Crystal & Space group & System & Functional & Remark & Conduction band minimum below the vacuum level [eV] \\
\hline
indium gallium phosphide In3Ga2P5 & I-4m2 & (100) slab, d_slab = 8.0 Å & DFT-PBEsol & - & 4.08 \\
TeAsCl & P63mc & two-dimensional crystal, 2-layer slab & HISS & doubtful & 7.08 \\
In2B2As3Sb & Cm & (010) slab, d_slab = 9.3 Å & optB88-vdW & - & 4.38 \\
Ca2BiF & P21/c & (001) surface, 10.3 Å film & vdW-DF3-opt1 & - & 2.81 \\
sodium aurate & Cmcm & (100) slab, d_slab = 7.2 Å & HISS & - & 2.70 \\
potassium iron silver fluoride KFeAgF6 & C2 & (100) slab, d_slab = 5.9 Å & DFT-r2SCAN & - & 6.42 \\
indium gallium chloride InGaCl6 & - & two-dimensional crystal & DFT-HSE06 & - & 3.57 \\
Zn3CdS2Te2 & P3m1 & (11-20) slab, d_slab = 8.3 Å & DFT-r2SCAN & - & 3.59 \\
magnesium cadmium telluride MgCdTe2 & C2/m & (010) slab, d_slab = 8.4 Å & DFT-HSE06 & - & 4.38 \\
strontium vanadium oxide SrV3O8 & C2/m & (100) slab, d_slab = 4.3 Å & DFT-PBEsol & - & 5.44 \\
indium gallium aluminum antimonide InGa3AlSb5 & Cm & (010) slab, d_slab = 8.8 Å & r²SCAN+D3(BJ) & - & 3.91 \\
SnGe8C & R3m & (11-20) slab, d_slab = 7.9 Å & DFT-HSE06 & - & 4.49 \\